Task: estimate the r2SCAN+rVV10 result for BaBi2F12 (#1).
Answer: elastic tensor component C11 30.6 GPa, elastic tensor component C12 13.2 GPa, elastic tensor component C13 12.2 GPa, elastic tensor component C22 38.6 GPa, elastic tensor component C23 22.1 GPa and elastic tensor component C33 41.5 GPa

Q: What does r2SCAN+rVV10 give for AgCu2SnTe4 (I-42m)?
A: The wavelength at the reflectance minimum is 580 nm and the R_min at the reflectivity dip is 23 %.

Q: What does DFT-r2SCAN give for Ba2PtF6 (Cmce)?
A: The calculated direct band gap with SOC is 2.74 eV.

Task: estimate the DFT-r2SCAN result for ZrTi6Mo2 (P-3m1).
Answer: optical dielectric constant (real part, 633 nm) -4.1 and imaginary relative permittivity (2nk) at 633 nm 18